{"formula": "Ga3Bi5", "sg": "P-3m1", "xc": "r2SCAN+rVV10", "cell volume per atom [Å³ per atom]": 32.4}
{"formula": "SrCrF4", "sg": "I4/mcm, tetragonal", "xc": "r2SCAN+U", "E_form [eV atom⁻¹]": -3.50}
{"formula": "Nb4Ge3", "sg": "P-3m1, trigonal", "xc": "r2SCAN", "D_calc [g/cm3]": 8.13, "formation energy with respect to competing phases [meV atom⁻¹]": 123, "cohesive energy Ec [eV atom⁻¹]": 5.73, "electronic density of states at the Fermi level N(EF) [per eV per atom]": 0.52}
{"formula": "Ba5NiO2", "sg": "C2/m, monoclinic", "xc": "r2SCAN", "E_form [eV atom⁻¹]": -1.38}
{"formula": "LaGaHf2O6", "sg": "Pmc2_1, orthorhombic", "xc": "HSE06", "calculated smallest direct band-gap energy Eg,dir [eV]": 3.71, "calculated band gap including spin-orbit coupling [eV]": 3.68}
{"formula": "CrTiF8", "sg": "P41212", "xc": "r2SCAN+U+rVV10", "E_form [eV atom⁻¹]": -3.08}
{"formula": "LaMgNiN3", "sg": "I4mm, tetragonal", "xc": "r2SCAN", "remark": "the magnetic order is undecided", "magnetic moment per atom [μB/atom]": 0.17}
{"formula": "Ti3VRu4Os4Ge4", "sg": "P-43m", "xc": "PBEsol", "largest local moment [Bohr magnetons]": 0.83, "spontaneous magnetization [T]": 0.05, "Fermi-level spin polarization magnitude [%]": 71, "min(E_non-FM) − EFM [meV per magnetic atom]": 10}